Simulation summary

r2SCAN+rVV10 gives a C atom (in a molecule with no bond to the surface; bonded to H, 2 C and Ru; one of 10 alike) of intact adsorbed RuCp2 on amorphous InGaZnO4 bearing 6.9 OH groups per square nanometer (coverage 0.86 per nm²) (remark: one small patch, and a learned potential made the glass; the surface is metastable, as it has a lower form) a length of the C–H bond of 1.08 angstrom, a r(C-C) of 1.43 angstrom, a length of the C–Ru bond of 2.18 angstrom and a vertical distance above the highest heavy atom of the adsorbate-free surface of 3.2 angstrom.
r2SCAN+rVV10 gives a C atom (in C3H7AlO; bonded to 3 H and C; one of 2 alike) of the adsorbed product of the step O-H* + O-AlMe(OiPr)* → (O)2Al(OiPr)* + CH4 (earlier: AlMe2(OiPr) monomer binds at O-H and loses Me as CH4) on hydroxylated monoclinic HfO2(-111), with 2.3 terminal OH and 2.3 bridging OH per nm² (coverage 0.76 per nm²) (remark: the product may have lower forms) a length of the C–H bond of 1.09 angstrom, a r(C-C) of 1.51 angstrom and a vertical distance above the highest heavy atom of the adsorbate-free surface of 1.8 angstrom.
r2SCAN+rVV10 gives a C atom (bonded to H, 2 C and Ir; one of 5 alike) of intact adsorbed (1,5-cyclooctadiene)(ethylcyclopentadienyl)iridium on clean Ir(111) (coverage 0.63 per nm²) (remark: partly dissociated, with a bond stretched by over 18%) a length of the C–H bond of 1.11 angstrom, a r(C-C) of 1.45 angstrom, a length of the C–Ir bond of 2.16 angstrom and a vertical distance above the highest heavy atom of the adsorbate-free surface of 2.9 angstrom.
r2SCAN+rVV10 gives a C atom (in C5H5Mg; bonded to H and 2 C, and to N of the surface) of reacted MgCp2 (split into C5H5Mg (on N and Si) and C5H5 (on Si)) on bare β-Si3N4 (0001) surface (coverage 0.67 per nm²) (remark: the surface is metastable, as it has a lower form; other products may be lower) a length of the C–H bond of 1.09 angstrom, a minimum C–C bond length of 1.57 angstrom, a d_max(C–C) of 1.59 angstrom, a C–N bond length to the surface of 1.47 angstrom and a vertical distance above the highest heavy atom of the adsorbate-free surface of 0.9 angstrom.
r2SCAN+rVV10 gives a C atom (in C4H9O2Sb; bonded to 2 H, O and C) of the adsorbed product of the step O-Sb(OEt)2* + H → O-Sb(OEt)(OCHMe)* + H2 (earlier: Sb(OEt)3 binds at O-H and loses OEt as EtOH) on α-cristobalite SiO2(101) with 4.9 single silanols per nm² (coverage 0.61 per nm²) (remark: the product may have lower forms) a length of the C–H bond of 1.10 angstrom, a length of the C–O bond of 1.44 angstrom, a r(C-C) of 1.51 angstrom and a vertical distance above the highest heavy atom of the adsorbate-free surface of 2.2 angstrom.
r2SCAN+rVV10 predicts that a C atom (bonded to H, N and C; one of 2 alike) of intact adsorbed pyridine on hydroxylated α-Al2O3(0001), with 5.1 terminal OH and 5.1 bridging OH per nm² (coverage 0.73 per nm²) (remark: a bond of the surface opens) has a length of the C–H bond of 1.08 angstrom, a length of the C–N bond of 1.34 angstrom, a r(C-C) of 1.38 angstrom and a vertical distance above the highest heavy atom of the adsorbate-free surface of 0.7 angstrom.
r2SCAN+rVV10 gives a C atom (in C2H5O; bonded to 2 H, O and C) of reacted EtOH (split into C2H5O (on Ta) and H (on Ta)) on bare θ-TaN(0001), ending in Ta (coverage 1.12 per nm²) (remark: the surface is metastable, as it has a lower form; other products may be lower) a length of the C–H bond of 1.09 angstrom, a length of the C–O bond of 1.47 angstrom, a r(C-C) of 1.50 angstrom and a vertical distance above the highest heavy atom of the adsorbate-free surface of 2.8 angstrom.
r2SCAN+rVV10 predicts that a C atom (bonded to 3 H and Si; one of 3 alike) of intact adsorbed SiHMe3 on clean Si0.5Ge0.5(100)-p(2×2) with buckled dimers (coverage 0.82 per nm²) (remark: one random arrangement of the alloy) has a length of the C–H bond of 1.09 angstrom, a length of the C–Si bond of 1.85 angstrom and a vertical distance above the highest heavy atom of the adsorbate-free surface of 2.3 angstrom.